First-principles data

## Zr4InC2S in P-6m2, (11-20) slab, 5.0 Å film
HISS results
electron work function: 3.45 eV

## Co4PdNi intermetallic in Amm2, (010) slab, 7.6 Å film
HISS results
net magnetization: 1.55 Bohr magnetons per atom

## Ag3PtCu2Al10 in Amm2
r²SCAN results
average nearest-neighbor distance around Pt (CN = 12): 2.817 Å

## YRhPdZn intermetallic in F-43m, (110) slab, 6.8 Å film
HSE06 results
calculated Eg: 0.00 eV

## Ti2VSe6 (titanium vanadium selenide) in C2/m
HISS results
calculated Eg: 0.00 eV

## FeIr2Pt intermetallic, (100)-oriented slab, about 8 Å thick, with Ru for the outermost Fe
PBEsol results
electron work function: 5.50 eV

## Ir3Si2 in P-3m1, (11-20) surface, 6.0 Å film
HSE12 results
electron work function: 4.97 eV

## CaSc2In3 intermetallic in P4/mmm, Ba dopant on a Ca site (Ba_Ca), 1 in 4
HSE06 results
DOS near EF (about ±0.4 eV): 0.517 states/eV per atom